First-principles data

Compound & System & Method & Remark & Result \\
\hline
aqueous Si-C hydrolysis of low-k OSG (cluster model Si(OH)2F-CH3) & 3 further explicit waters, in pure water, direct path with no adduct & r2SCAN-D4/SMD//B3LYP-D4 & this method missed its lab check & G_rel of the reactant complex (RC) at 25 °C, with the infinitely separated reactants set to zero 2.3 kJ mol⁻¹; Gibbs energy of the transition state relative to the separated reactants (Si-O forms, Si-C breaks and 3 H transfers, 25 °C) 163.1 kJ/mol; free energy of the product complex with respect to the isolated reactants at 25 °C -82.2 kJ mol⁻¹ \\
gas-phase reaction SiMe3(NMe2) + HF → SiMe3F + HNMe2 & - & transition-state theory on ωB97M-V//PBE0-D3(BJ) & not checked against measurements; the barrier from the reactants' complex may be much higher & log10 of the pseudo-first-order rate constant in s⁻¹ at 100 Pa of co-reactant and 200 °C 1.0; log10 of the pseudo-first-order rate constant in s⁻¹ at 100 Pa of co-reactant and 300 °C 1.2; log10 of the pseudo-first-order rate constant in s⁻¹ at 100 Pa of co-reactant and 400 °C 1.3 \\
Si–O bond scission by aqueous HF in the presence of H3O⁺ for the SiH2(OSiH3)–OSiH3 cluster model of hydrogen silsesquioxane (HSQ) & 3 further explicit waters, etchant at 1 mol/L, its parts already together, associative path & B3LYP-D4/C-PCM & this method missed its lab check & free energy difference at 25 °C between the two points that fix the ωB97M-V barrier (upper minus lower) 68.0 kJ mol⁻¹ \\
adsorbed SiH3SiH on the Si termination of C49-TiSi2(021) (indexed with a < c < b) & - & rev-vdW-DF2 & this method missed its lab check & ΔE_form (ref. SiH4(g) and H2(g)) -0.99 eV \\
one Pt atom on free-standing monolayer h-BN with a six-atom hole (one ring) & where it lands, in a periodic sheet of 66 atoms & HSE06+rVV10 on r2SCAN+rVV10 geometries & - & HOMO level, with the atom-side vacuum level as zero -5.81 eV; LUMO level, with the atom-side vacuum level as zero -2.78 eV \\
HfCp2Cl2 adsorbed on bare Cu(111) & coverage 1.14 per nm², intact & rev-vdW-DF2 & the same calculation in r2SCAN+rVV10 missed its lab check & energy of adsorption, negative when adsorption is favorable -0.77 eV \\
product complex of the gas-phase protolysis Ni(CH2CHCH2)Cp + HI → NiCpI + CH3CHCH2 & singlet & PBE0-D3(BJ)//ωB97X-D3(BJ) & not checked against measurements & enthalpy change from the free reactants at 298 K -127.6 kJ mol⁻¹ \\
CsCl-type NiAl & - & RPBE + Boltzmann transport with electron-phonon scattering & the same calculation in r2SCAN missed its lab check & phonon-limited electrical resistivity at 295 K 5.99 μΩ·cm; electron mean free path λ at 295 K, from the ρλ product and the phonon-limited resistivity 12.5 nm \\
amorphous InGaZnO4 bearing 6.9 OH groups per square nanometer & surface Ga atom (bonded to 4 O, and to N of the adsorbate; 2.6 Å below the adsorbate-free surface's top heavy atom) beside intact adsorbed N2H4, coverage 0.86 per nm² & r2SCAN ΔSCF on r2SCAN+rVV10 geometries & its lab check passed, but had no case like this; one small patch, and a learned potential made the glass; the surface is metastable, as it has a lower form & Ga 2p3/2 CLS relative to the substrate component 0.27 eV; ΔBE_initial(Ga 2p3/2) vs. substrate peak -0.04 eV; core-hole screening contribution to the Ga 2p3/2 BE shift relative to the substrate signal 0.31 eV \\
surface reaction Ir(hfac)(CO)2(ads) → Ir(CO)2(ads) + hfac(ads) on Ir(111) & hfac: hexafluoroacetylacetonate & r2SCAN+rVV10//rev-vdW-DF2 & this method puts whole depositions too far uphill & reaction energy for separately adsorbed reactants and products 0.12 eV \\
a single Mo adatom on one layer of pseudomorphic Pd on Mo(110) & - & DFT-PBEsol & not checked against measurements; functionals disagree on its spin; the added element's arrangement is assumed & Ea for hopping along the fast-diffusion direction 0.689 eV; exchange-mechanism migration barrier of the adatom at the surface 0.326 eV \\
electron-impact dissociative attachment of WOF4 gas forming WF4 and O⁻ & - & PBE0-D3(BJ)//ωB97X-D3(BJ) & not checked against measurements & thermodynamic energy threshold E_thr at 0 K 5.74 eV \\